Calculated properties

optB88-vdW predicts that a neutral interstitial nitrogen atom in PtIrGeSi [Pmc21, #26] (32-atom cell, from the pure elements) (remark: doubtful: it includes the strain energy of another functional's geometry) has a defect formation energy of 2.7 eV. PBEsol predicts that lead substituting for indium (next to 2 As and 2 P) in ordered InP0.25As0.75 [Amm2, #38] (6.25% Pb) has a lattice parameter a of 4.291 Å, a b lattice parameter of 8.584 Å, a c lattice constant of 12.12 Å, a doped-site bond distance d_avg, averaged over the 4 nearest neighbours of 2.751 Å and a relative change in mean atomic volume of 1.406 %. As measured, Sn (I41/amd) has a mean surface energy of 0.68 J/m² (solid at melting point). PBE predicts that the (101) surface of beta-Sn [I41/amd] (14.2 Å film) has a surface energy σ of 0.4 J/m². HSE06@PBE gives a sheet of Sn2GeZnO4 [Pm] (2 layers) (remark: doubtful) an ionization potential of 4.5 eV.